We ran HSE on neutral antisite Cd on the Th sublattice (Cd(Th)) in rhombohedral AsCdNTh (R3̄m) (cell size N_atoms = 32) and found that its calculated gap between filled and empty levels is 0.000 eV.

When cubic CoY₂Zn (Fm3̄m) is calculated with r²SCAN, the density of states within about 0.2 eV of the Fermi level is 0.673 states/eV per atom and the mean Fermi velocity is 4.554 10⁵ m/s.

When the (112̄0) facet of rhombohedral Pb₂STe (R3m) (thickness t = 6.4 Å) is calculated with r²SCAN, the electron affinity is 3.47 eV.

When the (10-10) surface of CaY2Ag6 (P6/mmm) (21.0 Å film) is calculated with GGA-PBEsol, the surface energy is 1.18 J/m².

We ran r2SCAN+rVV10+SOC on a Nb atom occupying a Ti lattice site (Nb(Ti)) (next to 12 Ti) in tetragonal Ti₄Zn (I4/mmm) (1 out of 20) and found that its density of states within about 0.4 eV of the Fermi level is 1.137 states/eV per atom.

We ran GGA-PBEsol on the (10-10) surface of Ca3Mg3In2 (P-62m) (13.9 Å film) and found that its density of states within about 0.2 eV of the Fermi level is 0.778 states/eV per atom.

When a neutral N interstitial in Mg3Pd12Ga (P4/mmm) (32-atom cell, from the pure elements) is calculated with rev-vdW-DF2 (remark: doubtful: it includes the strain energy of another functional's geometry), the formation energy is 1.37 eV.

We ran GGA-PBEsol on orthorhombic AlMo₅PtTi (Pmm2) and found that its density of states within about 0.4 eV of the Fermi level is 0.956 states/eV per atom, its shear modulus (Hill average) is 103.6 GPa, its Young's modulus (Hill average) is 272.0 GPa, its Poisson's ratio (Hill average) is 0.313, its longitudinal speed of sound in a polycrystal is 6.080 km/s and its transverse speed of sound in a polycrystal is 3.173 km/s.

We ran GGA-PBEsol on a Bi atom occupying a Si lattice site (Bi(Si)) in wurtz-stannite Cu₂MnSe₄Si (1 out of 4) and found that its substitution energy is 1.19 eV.

We ran r²SCAN on the (1 0 0) facet of monoclinic MgO₄Zn₃ (C2/m) (thickness t = 11.0 Å) and found that its surface energy is 0.79 J/m².

We ran GGA-PBEsol on a neutral Sn-on-Pd antisite in Ba2Pd6SnP (R-3m) (30-atom cell, from the pure elements) and found that its formation energy is 0.77 eV.

We ran GGA-PBEsol on La substituting for Sc in Sc2IrNi3 (R-3m) (1 in 8) and found that its substitution energy is 0.84 eV.

When the (100) surface of RuSn2 (I4/mcm) (6.4 Å film) is calculated with r²SCAN, the surface energy is 0.93 J/m².

We ran r²SCAN on tetragonal C₃Ta₂W (I4/mmm) and found that its volume is 10.9 Å³ per atom.

When an As atom occupying a Se lattice site (As(Se)) in orthorhombic Mo₃S₆Se₂V (Imm2) (1 out of 4) is calculated with DFT-LDA, the density of states within about 0.4 eV of the Fermi level is 0.470 states/eV per atom.

We ran HSE on the (1 0 0) facet of orthorhombic O₂Te (Ima2) (thickness t = 10.4 Å) and found that its mean distance to the nearest neighbour is 1.870 Å, its distance between the film's outermost nuclei is 9.001 Å and its shortest distance between two atoms is 1.791 Å.

When the (112̄0) facet of rhombohedral AlCTa₂ (R3m) (thickness t = 6.1 Å) is calculated with r²SCAN, the work function is 3.77 eV.

We ran optB88-vdW on the (1 1 0) facet of tetragonal HfN₄TiZr₂ (P4mm) (thickness t = 6.7 Å) (remark: doubtful: it includes the strain energy of another functional's geometry) and found that its surface energy is 1.71 J/m².

We ran r²SCAN on the (0 0 1) facet of cubic Cu₂OTi₃ (P4₁32) (thickness t = 8.3 Å) and found that its density of states within about 0.2 eV of the Fermi level is 0.941 states/eV per atom.

When monoclinic La₂PdZn (P2₁/m) is calculated with PET-MAD-S 1.6 (machine-learned potential) (remark: doubtful: it relaxed to a cell whose proportions differ from the given one's by over 8%; without LO-TO splitting), the highest zone-center phonon is 141 cm⁻¹.

When the (3 1 1) facet of cubic GeMn₃ (Pm3̄m) (thickness t = 5.4 Å) is calculated with PET-OMat-S (machine-learned potential), the surface energy is 2.08 J/m².

When a thin film exposing the (0001) face of CoIr₄ (~11 Å thick ({111} of the parent cubic lattice)) is calculated with GGA-PBEsol, the work function is 5.60 eV.

We ran HSE on rhombohedral BaClNSr (R3m) and found that its volume is 25.3 Å³ per atom.

When the (110) surface of MgRuNiAl (F-43m) (12.6 Å film) is calculated with GGA-PBEsol, the calculated band gap is 0.00 eV.

When the (1 0 0) facet of tetragonal Pd₂Y₃ (P4/mbm) (thickness t = 11.5 Å) is calculated with HSE (remark: doubtful: it includes the strain energy of another functional's geometry), the surface energy is 1.18 J/m².

We ran HSE on MgAuZn2 (I4/mmm) and found that its calculated band gap is 0.00 eV.

When a Pb atom occupying an Au lattice site (Pb(Au)) in orthorhombic AuBiCa (Cmc2₁) (1 out of 8) is calculated with HSE, the substitution energy is 2.16 eV.

We ran GGA-PBEsol on tetragonal Nb₂Ru (I4/mmm) and found that its density of states within about 0.2 eV of the Fermi level is 0.927 states/eV per atom, its mean Fermi velocity is 4.099 10⁵ m/s, its shear modulus (Hill average) is 60.47 GPa, its Young's modulus (Hill average) is 166.9 GPa, its elastic constant C11 is 299.8 GPa and its elastic constant C12 is 244.7 GPa.

When neutral antisite Ba on the Ca sublattice (Ba(Ca)) in cubic BaCaInZn (F4̄3m) (cell size N_atoms = 32) is calculated with SOGGA, the density of states within about 0.4 eV of the Fermi level is 0.730 states/eV per atom.

When ScFe6Ge4 (R-3m) is calculated with r2SCAN+rVV10 (remark: not the ground state), the magnetic moment is 1.43 μB per atom.

We ran GGA-PBEsol on the neutral vanadium vacancy (Vac(V)) (4-fold site) in rhombohedral Al₂Mn₂V₃ (R3̄m) (cell size N_atoms = 28) and found that its density of states within about 0.4 eV of the Fermi level is 0.779 states/eV per atom, its spin polarisation near the Fermi level is -18.83 %, its net spin moment of the cell is 4.083 μB and its largest spin moment on one atom is 2.017 μB.

When K2N2F (C2/m) is calculated with GGA-PBEsol, the elastic Debye temperature is 311.8 K.